DFT results

SrCaCo4Ga3B (space group C2) was studied in SCAN+rVV10 (remark: doubtful: it includes the strain energy of another functional's geometry), where its E_mix (ref. SrCaCo4Ga4 and SrCaCo4B4, both F222) equals 10.86 meV per atom.